Computed values

compound	space group	system	method	result
PbGe₃O₈	Cmmm	-	LDA	formation energy per atom -1.7 eV atom⁻¹
CoPd₅	P6̄2m	+2.25% biaxial strain in the (10-10) plane	PBEsol	electronic density of states near the Fermi level (within about 0.2 eV) 1.408 states/eV per atom; spin polarization near the Fermi level -69.01 %; largest atomic spin magnetic moment 2.240 μB; total energy per atom referenced to zero strain 13.35 meV per atom; average of the two in-plane principal stresses (tension taken as positive) 6.745 GPa